Calculated properties

We ran DFT (r2SCAN) on Be$_5$Ti in P6/mmm and found that its cell volume per atom is 9.4 Å³ per atom.
We ran optB86b-vdW on Ti2VSn in P4/mmm and found that its cell volume per atom is 16.8 Å³ per atom.
We ran r2SCAN+D3(BJ) on TiP$_2$O$_6$F$_2$ in P$\bar{3}$m1 and found that its cell volume per atom is 12.6 Å³ per atom.
When PtPdSi in P4/nmm is calculated with WC, the theoretical electronic band gap is 0.00 eV.
We ran DFT (r2SCAN) on BaCaMg in I4mm (+2% biaxial strain in the (110) plane) (remark: without LO-TO splitting) and found that its maximum zone-center phonon frequency (no LO-TO splitting) is 183 cm^-1.
When TiCrRu4Ir2 in Cmmm, orthorhombic is calculated with DFT (r2SCAN), the cell volume per atom is 13.7 Å³ per atom.
We ran r2SCAN+SOC on Nb$_3$RuCN$_2$ in Imm2 and found that its density of states within about 0.2 eV of the Fermi energy is 0.532 states/eV per atom.
When Y$_3$MoO$_6$ in R$\bar{3}$ is calculated with DFT (r2SCAN) (remark: doubtful), the conduction-band effective mass is 1.55 m_e.